Computed values

In5CP2N2 (C2/m, No. 12) / DFT (PBEsol) / mean interatomic distance between nitrogen and its 6 nearest neighbouring atoms: 2.437 Å / mean interatomic distance between phosphorus and its 6 nearest neighbouring atoms: 2.629 Å